Calculated properties

Crystal & Symmetry & System & Method & Remark & ΔE$_{sub}$ [eV] \\
\hline
Pt$_{5}$Ni$_{3}$Si$_{8}$ & Pm, no. 6 & Ru atom occupying a Ni lattice site (site 1 of 3), on 1 of 6 sublattice sites & r2SCAN & - & -0.64 \\
In$_{3}$BAs$_{2}$Sb$_{2}$ & P1, no. 1 & Ge atom occupying an In lattice site (site 1 of 3), on 1 of 12 sublattice sites & SevenNet-l3i5 (machine-learned potential) & - & 0.42 \\
Ti$_{3}$AuH$_{3}$ & Pm$\bar{3}$n, no. 223 & W atom occupying a Ti lattice site, on 1 of 12 sublattice sites & PET-OMAD-S (machine-learned potential) & - & 1.52 \\
D019 Ti$_{3}$Sn & - & Bi atom occupying a Sn lattice site, on 1 of 6 sublattice sites & r2SCAN-L & doubtful: it includes the strain energy of another functional's geometry & 0.83 \\
CdHg$_{2}$ZnTe$_{4}$ & P$\bar{4}$2m, no. 111 & B atom occupying a Zn lattice site, on 1 of 4 sublattice sites & r2SCAN+SOC & doubtful: it includes the strain energy of another functional's geometry & 3.15 \\
SrAsH & P2$_{1}$/m, no. 11 & Se atom occupying an As lattice site, on 1 of 16 sublattice sites & BEEF-vdW & doubtful: it includes the strain energy of another functional's geometry & -0.12 \\
Sc$_{5}$CoZn$_{4}$ & P4/mmm, no. 123 & Al atom occupying a Zn lattice site (8-fold site), on 1 of 16 sublattice sites & r2SCAN & - & -0.16 \\
Ca$_{3}$Pd$_{4}$Al$_{4}$ & I$\bar{4}$2m, no. 121 & Pt atom occupying a Pd lattice site, on 1 of 12 sublattice sites & r2SCAN+rVV10 & - & -0.70 \\
Hf$_{4}$Zr$_{2}$C$_{5}$ & R$\bar{3}$m, no. 166 & vanadium atom occupying a Hf lattice site (site 1 of 2), on 1 of 12 sublattice sites & r2SCAN & - & -0.10 \\
HfNb$_{2}$TiO$_{8}$ & Pm, no. 6 & F atom occupying an O lattice site (site 1 of 8), on 1 of 16 sublattice sites & PBEsol & - & 1.10 \\
AlBN$_{2}$ & P3m1, no. 156 & Ge atom occupying a B lattice site, on 1 of 9 sublattice sites & rSCAN & doubtful: it includes the strain energy of another functional's geometry & 2.86 \\
Zr$_{3}$Pt$_{2}$AuAl$_{3}$ & P31m, no. 157 & Pd atom occupying a Pt lattice site, on 1 of 6 sublattice sites & HSE06 & - & 0.94 \\
pseudowollastonite-type SrSiO$_{3}$ & - & H atom occupying an O lattice site (site 4 of 5), on 1 of 18 sublattice sites & PBEsol & - & 6.78 \\
CsC & Pnma & P substituting for C (6-fold site), 1 in 16 & AM05 & doubtful: it includes the strain energy of another functional's geometry & 0.07 \\
φ-AgIn$_{2}$ & - & Mo atom occupying an In lattice site, on 1 of 16 sublattice sites & HSE06 & doubtful & 2.33 \\
Ca$_{2}$Pd$_{6}$Sb$_{3}$ & P31m, no. 157 & In atom occupying a Sb lattice site, on 1 of 9 sublattice sites & HSE06 & - & 0.85 \\
TiTa$_{3}$Co$_{8}$ & P$\bar{4}$m2, no. 115 & Zr atom occupying a Ta lattice site (next to 12 Co and 4 Ta), on 1 of 6 sublattice sites & PET-OMat-S (machine-learned potential) & - & -0.17 \\
A15 V3Pd & Pm-3n & Cd substituting for Pd, 1 in 8 & r2SCAN-L & doubtful: it includes the strain energy of another functional's geometry & 1.70 \\
Hg$_{3}$ZnSe$_{4}$ & I$\bar{4}$2m, no. 121 & Al atom occupying a Hg lattice site (site 2 of 2), on 1 of 12 sublattice sites & GAM & - & -0.16 \\
TaMo$_{4}$ & I4/mmm, no. 139 & Mn atom occupying a Mo lattice site (8-fold site), on 1 of 20 sublattice sites & r2SCAN+rVV10 & - & 0.71 \\
TaPd & P4/nmm, no. 129 & Ti atom occupying a Pd lattice site, on 1 of 16 sublattice sites & r2SCAN & - & 1.33 \\
BeP$_{2}$ & C2/c, no. 15 & Au atom occupying a P lattice site (site 4 of 5), on 1 of 32 sublattice sites & PBEsol & - & 1.40 \\
Mg$_{3}$Zn$_{8}$Al & R3m, no. 160 & Sn atom occupying an Al lattice site, on 1 of 4 sublattice sites & HSE06 & doubtful: it includes the strain energy of another functional's geometry & 0.07 \\
MgIrZn2 & I4/mmm & Ru substituting for Ir, 1 in 9 & PBEsol & - & 0.82 \\
PtPd$_{12}$In$_{3}$ & P4/mmm, no. 123 & Ag atom occupying an In lattice site (site 1 of 2), on 1 of 6 sublattice sites & r2SCAN & - & 1.86 \\
B1 InP & - & Te atom occupying a P lattice site, on 1 of 27 sublattice sites & optB88-vdW & doubtful: it includes the strain energy of another functional's geometry & -0.41 \\
Zr4TiC5 & C2/m & Na substituting for Zr (site 1 of 2), 1 in 12 & HSE06 & doubtful: it includes the strain energy of another functional's geometry & 8.12 \\
SrCaI$_{4}$ & P2/m, no. 10 & Te atom occupying an I lattice site (next to 1 Ca and 2 Sr), on 1 of 16 sublattice sites & r2SCAN+D3(BJ)-ATM & - & 2.60 \\
TaMoN & P4/nmm, no. 129 & Cd atom occupying a Ta lattice site, on 1 of 8 sublattice sites & optB88-vdW & doubtful: it includes the strain energy of another functional's geometry & 3.59 \\
chalcopyrite ZnSnAs$_{2}$ & - & Ca atom occupying a Zn lattice site, on 1 of 8 sublattice sites & r2SCAN+rVV10+SOC & - & -0.53 \\
Mg$_{3}$V$_{2}$O$_{8}$ & Cmce, no. 64 & Sb atom occupying a Mg lattice site (site 2 of 2), on 1 of 6 sublattice sites & r2SCAN+D3(BJ) & - & 6.27 \\
Ti$_{3}$Ni$_{4}$ & R$\bar{3}$, no. 148 & Bi atom occupying a Ti lattice site, on 1 of 12 sublattice sites & HSE06 & doubtful: the cells may differ in a second way, such as a distortion that only some of them made, so their differences needn't come from the stated change & 0.75 \\